Formula & Case & Method & Remark & Transition level above valence band of ZnO (+1/0) [eV] \\
\hline
oxygen vacancy near the interface between amorphous Al$_{2}$O$_{3}$ and ZnO(11$\bar{2}$0) & distance to interface 2 = 5.3 Å, in a-Al$_{2}$O$_{3}$, Al coordination number 3 & TASK & one site in one model; a metastable level in HSE06; the same calculation in HSE06 missed its lab check & 1.94 \\